Calculated properties

We ran r2SCAN on HSE06 geometries on the Au interstitial in beta-Si$_3$N$_4$ in P6$_3$/m, no. 176 (charge 0, spin 1/2, about C3h symmetry, nucleus: Si with 4 N at 1.73 Å, 6.06 Å from the atom with the most spin, mean of 6 alike) (remark: the isotropic part lacks core polarization) and found that its ²⁹Si Fermi contact term is -1.11 MHz and its axial component b of the ²⁹Si hyperfine tensor (A∥ = a + 2b) is -0.05 MHz.
When a substitutional Fe dopant in Si (charge 0, spin 2, about Cs symmetry, nucleus: Si with 4 Si at 2.33 to 2.36 Å, 3.9 Å from the atom with the most spin, mean of 2 alike) is calculated with r2SCAN on HSE06 geometries (remark: the isotropic part lacks core polarization), the ²⁹Si Fermi contact term is -5.18 MHz and the axial component b of the ²⁹Si hyperfine tensor (A∥ = a + 2b) is -1.05 MHz.
When N on C's site next to interstitial F in 4H-SiC in P63mc (4H polytype, charge +1, spin 1/2, on the quasi-cubic site of C, about Cs symmetry, nucleus: Si with 4 C at 1.87 to 1.88 Å, 3.94 Å from the atom with the most spin, mean of 2 alike) is calculated with PBEsol on HSE06 geometries (remark: this charge is never the stable one; rough, as it's sensitive to the k-mesh; the isotropic part lacks core polarization), the ²⁹Si Fermi contact term is -4.86 MHz and the axial component b of the ²⁹Si hyperfine tensor (A∥ = a + 2b) is -1.35 MHz.
We ran r2SCAN on HSE06 geometries on Si-site Al neighboring Si-site Al in α-quartz SiO$_2$ (charge -1, spin 1/2, about C1 symmetry, nucleus: Si with 4 O at 1.58 to 1.63 Å, 3.59 Å from the atom with the most spin) (remark: the isotropic part lacks core polarization) and found that its ²⁹Si Fermi contact term is 3.26 MHz and its axial component b of the ²⁹Si hyperfine tensor (A∥ = a + 2b) is -0.43 MHz.
When a Si vacancy neighboring the H interstitial in zinc-blende Si$_{0.5}$Ge$_{0.5}$ (an ordered alloy, charge -1, spin 1, about C3v symmetry, nucleus: Si with 4 Ge at 2.40 Å, 6.14 Å from the atom with the most spin, mean of 3 alike) is calculated with r2SCAN on HSE06 geometries (remark: the isotropic part lacks core polarization), the ²⁹Si Fermi contact term is -4.72 MHz and the axial component b of the ²⁹Si hyperfine tensor (A∥ = a + 2b) is -0.68 MHz.
When O on N's site next to a vacancy of N in Si2N2O in Cmc21 (charge -1, spin 1/2, about C1 symmetry, nucleus: Si with 1 O at 1.65 Å, 2 N at 1.75 to 1.77 Å and 1 Si at 2.25 Å, 2.25 Å from the atom with the most spin) is calculated with DD-PBE0 on HSE06 geometries (remark: the isotropic part lacks core polarization), the ²⁹Si Fermi contact term is 24.6 MHz and the axial component b of the ²⁹Si hyperfine tensor (A∥ = a + 2b) is -2.88 MHz.